Simulation summary

Within r2SCAN+SOC, V2In2N (R-3m) is found to have a density of states within about 0.2 eV of the Fermi level of 0.653 states/eV per atom.